Q: What does PBEsol on HSE06 geometries give for the Cu_Y defect in cubic yttrium oxide [Ia-3, no. 206] (charge +1, spin 1/2, on the Y site with 6 O at a mean 2.28 Å, about C1 symmetry, nucleus: Y with 6 O at 2.21 to 2.37 Å, 2.37 Å from the atom with the most spin) (remark: hardly checked against measurements for such a metal; the isotropic part lacks core polarization)?
A: The ⁸⁹Y isotropic hyperfine coupling constant is 4.01 MHz and the axial component b of the ⁸⁹Y hyperfine tensor (where A∥ = a + 2b) is 0.07 MHz.

Task: estimate the DFT-HSE06 result for Mg on Al's site next to Y on Al's site in α-Al2O3 [R-3c] (charge 0, spin 1/2, about C1 symmetry, nucleus: Y with 8 O at 2.07 to 3.05 Å, part of the defect, 4.12 Å from the atom with the most spin) (remark: the isotropic part lacks core polarization).
Answer: ⁸⁹Y isotropic hyperfine coupling constant -14.2 MHz and axial component b of the ⁸⁹Y hyperfine tensor (where A∥ = a + 2b) -4.55 MHz

Task: estimate the PBEsol on HSE06 geometries result for the Y_Hf defect in zircon-type hafnium silicate (charge 0, spin 1/2, about C1 symmetry, nucleus: Y with 8 O at 2.21 to 2.39 Å, part of the defect, 4.8 Å from the atom with the most spin) (remark: the defect's images may have set the spin's place; the isotropic part lacks core polarization).
Answer: ⁸⁹Y isotropic hyperfine coupling constant -1.27 MHz and axial component b of the ⁸⁹Y hyperfine tensor (where A∥ = a + 2b) -1.01 MHz

Q: What does DFT-HSE06 give for a nearest-neighbor Cl_O–Y_Zr pair in m-zirconia (charge -1, spin 1/2, on the O site with 3 Zr at a mean 2.09 Å, about C1 symmetry, nucleus: Y with 6 O at 2.16 to 2.35 Å and 1 Cl at 2.67 Å, part of the defect, 3.65 Å from the atom with the most spin) (remark: hardly checked against measurements for such a metal; the isotropic part lacks core polarization)?
A: The ⁸⁹Y isotropic hyperfine coupling constant is 0.33 MHz and the axial component b of the ⁸⁹Y hyperfine tensor (where A∥ = a + 2b) is 0.06 MHz.

Q: What does DFT-HSE06 give for a nearest-neighbor Y_Zr–Y_Zr pair in zirconium silicate (ZrSiO4) [I41/amd, no. 141] (charge -1, spin 1/2, about Cs symmetry, nucleus: Y with 8 O at 2.17 to 2.39 Å, part of the defect, 2.34 Å from the atom with the most spin) (remark: the isotropic part lacks core polarization)?
A: The ⁸⁹Y isotropic hyperfine coupling constant is 3.62 MHz and the axial component b of the ⁸⁹Y hyperfine tensor (where A∥ = a + 2b) is 0.13 MHz.

Task: estimate the PBEsol on HSE06 geometries result for a nearest-neighbor Y_Al–Zn_Al pair in wurtzite aluminum nitride [P63mc, no. 186] (charge 0, spin 1/2, about Cs symmetry, nucleus: Y with 5 N at 2.14 to 2.82 Å, part of the defect, 2.17 Å from the atom with the most spin) (remark: the isotropic part lacks core polarization).
Answer: ⁸⁹Y isotropic hyperfine coupling constant 2.67 MHz and axial component b of the ⁸⁹Y hyperfine tensor (where A∥ = a + 2b) -7.71 MHz

Task: estimate the DFT-HSE06 result for a nearest-neighbor Lu_Hf–Y_Hf pair in baddeleyite-type hafnium oxide (charge -1, spin 1/2, about C1 symmetry, nucleus: Y with 7 O at 2.17 to 2.34 Å, part of the defect, 2.34 Å from the atom with the most spin) (remark: this charge is never the stable one; the isotropic part lacks core polarization).
Answer: ⁸⁹Y isotropic hyperfine coupling constant 4.01 MHz and axial component b of the ⁸⁹Y hyperfine tensor (where A∥ = a + 2b) 0.15 MHz

Q: What does DFT-HSE06 give for the Y_Si defect in zincblende Si0.5Ge0.5 (an ordered alloy, charge 0, spin 1/2, about Cs symmetry, nucleus: Y with 4 Ge at 2.73 to 2.82 Å and 1 Si at 3.33 Å, part of the defect, 2.82 Å from the atom with the most spin) (remark: sensitive to the k-mesh; rough, as it's sensitive to the k-mesh; the isotropic part lacks core polarization)?
A: The ⁸⁹Y isotropic hyperfine coupling constant is -4.02 MHz and the axial component b of the ⁸⁹Y hyperfine tensor (where A∥ = a + 2b) is -6.14 MHz.

Q: What does r2SCAN on HSE06 geometries give for the Y_C defect in carbon (C) [Fd-3m, no. 227] (charge +2, spin 3/2, about C3v symmetry, nucleus: Y with 12 C at 2.00 to 2.61 Å, part of the defect, 2.0 Å from the atom with the most spin) (remark: hardly checked against measurements for such a metal; the ground state is unsure; the orbital term is left out, and may be large; the isotropic part lacks core polarization)?
A: The ⁸⁹Y isotropic hyperfine coupling constant is -194 MHz and the axial component b of the ⁸⁹Y hyperfine tensor (where A∥ = a + 2b) is 4.06 MHz.

Task: estimate the DD-PBE0 on HSE06 geometries result for Y on Ge's site next to interstitial H in alpha-quartz GeO2 [P3121] (charge +1, spin 1/2, about C1 symmetry, nucleus: Y with 7 O at 2.01 to 3.03 Å, part of the defect, 3.03 Å from the atom with the most spin) (remark: a lower, rearranged state exists; the isotropic part lacks core polarization).
Answer: ⁸⁹Y isotropic hyperfine coupling constant 0.50 MHz and axial component b of the ⁸⁹Y hyperfine tensor (where A∥ = a + 2b) -0.07 MHz